1. triclinic Cu3(TeO3)Cl3 [P-1, #2]: r2SCAN meta-GGA second-order elastic constant C11 80.1 GPa, second-order elastic constant C12 29.6 GPa, second-order elastic constant C13 18.8 GPa, second-order elastic constant C22 77.4 GPa, second-order elastic constant C23 22.2 GPa, second-order elastic constant C33 64.0 GPa
2. tetragonal TmRu2Ge2 [I4/mmm, #139]: r2SCAN meta-GGA second-order elastic constant C11 239 GPa, second-order elastic constant C12 121 GPa, second-order elastic constant C13 107 GPa, second-order elastic constant C33 234 GPa, second-order elastic constant C44 52.5 GPa, second-order elastic constant C66 92.8 GPa
3. monoclinic Cs2RbFe(CN)6 [P21/c, #14]: r2SCAN meta-GGA second-order elastic constant C46 -1.2 GPa
4. monoclinic Sc5GeS5 [C2/m, #12]: r2SCAN meta-GGA second-order elastic constant C44 46.3 GPa, second-order elastic constant C55 66.9 GPa, second-order elastic constant C66 46.8 GPa, second-order elastic constant C15 -12.6 GPa, second-order elastic constant C25 0.7 GPa, second-order elastic constant C35 16.5 GPa
5. Rb2Mg(H2P2O7)2·2H2O [P-1]: r2SCAN meta-GGA second-order elastic constant C45 0.9 GPa, second-order elastic constant C46 1.3 GPa, second-order elastic constant C56 1.5 GPa
6. monoclinic La3Pd7Sb4 [C2/m, #12]: r2SCAN meta-GGA second-order elastic constant C44 47.0 GPa, second-order elastic constant C55 26.3 GPa, second-order elastic constant C66 37.8 GPa, second-order elastic constant C15 -6.2 GPa, second-order elastic constant C25 -2.5 GPa, second-order elastic constant C35 5.8 GPa
7. monoclinic Sc3PSe2 [C2/m, #12]: r2SCAN meta-GGA second-order elastic constant C11 164 GPa, second-order elastic constant C12 47.2 GPa, second-order elastic constant C13 58.1 GPa, second-order elastic constant C22 165 GPa, second-order elastic constant C23 59.5 GPa, second-order elastic constant C33 151 GPa
8. triclinic CoMn2RuN4 [P1, #1]: r2SCAN meta-GGA second-order elastic constant C11 159 GPa, second-order elastic constant C12 113 GPa, second-order elastic constant C13 79.5 GPa, second-order elastic constant C22 211 GPa, second-order elastic constant C23 123 GPa, second-order elastic constant C33 136 GPa